Simulation summary

Cs4BeP2 (R-3m), (10-10) facet, film thickness 5.2 Å by HISS+SOC → calculated bandgap energy 0.39 eV
Hf2CSb (R-3m), Ge substituting for Sb, 1 in 7 by r²SCAN → lattice parameter a 3.412 Å, c-axis lattice parameter 20.70 Å, avg. dopant–NN distance (12 neighbors) 3.176 Å, ΔV/V (per-atom volumes) -1.174 %
AuSnSb (F-43m), Ge dopant on a Sb site, 1 out of 8 by mBEEF (remark: doubtful: it includes the strain energy of another functional's geometry) → energy of substitution 0.23 eV
Sr2Rh4Sn3Bi (P-4m2), neutral Sn vacancy (5-fold site), 30-atom cell by SOGGA → average DOS within approximately ±0.4 eV of the Fermi level 0.578 states/eV per atom
Sr2SbBr (I41/amd), (100) facet, film thickness 9.7 Å by HISS+SOC → calculated smallest valence-to-conduction band gap at the same k-point 1.800 eV
chalcopyrite copper aluminum selenide, Ti dopant on a Cu site, 1 out of 10 by HSE (remark: doubtful) → calculated width of the largest electronic gap close to EF 1.779 eV, total spin magnetic moment of the cell 3 Bohr magnetons [measured: undoped CuAlSe2 (chalcopyrite, I-42d): band gap = 2.7 eV (298 K)]
TiMoN (I41md), (110) facet, film thickness 5.9 Å by r2SCAN+rVV10 (remark: doubtful: it includes the strain energy of another functional's geometry) → surface energy per unit area 3.14 J/m^2
In2AlAs2Sb (Cm) by GGA-PBEsol → G_VRH 27.27 GPa, E_Hill 70.14 GPa, ν_VRH 0.286, Vickers hardness predicted by an empirical model 4.117 GPa, polycrystalline longitudinal sound velocity 4.190 km s⁻¹, polycrystalline transverse sound velocity 2.293 km s⁻¹
K2HfTaO6 (Fm-3m), neutral Hf vacancy, 40-atom cell, from the pure elements by rev-vdW-DF2 (remark: doubtful: it includes the strain energy of another functional's geometry) → defect formation energy 18.34 eV
Ti5Al2C3 MAX phase by vdW-DF2 → average DOS within approximately ±0.4 eV of the Fermi level 0.376 states/eV per atom
Mg2LaCo9 (C2/m), neutral Mg vacancy defect, periodic cell with 36 atoms by r²SCAN → average DOS within approximately ±0.4 eV of the Fermi level 0.844 states/eV per atom, degree of spin polarisation around EF -63.79 %, total spin magnetic moment of the cell 42.64 Bohr magnetons, highest spin magnetic moment among all atomic sites 1.884 Bohr magnetons
MgMo4Ir5 (P4/mmm) by LDA (remark: doubtful: it includes the strain energy of another functional's geometry) → E_form -0.32 eV atom⁻¹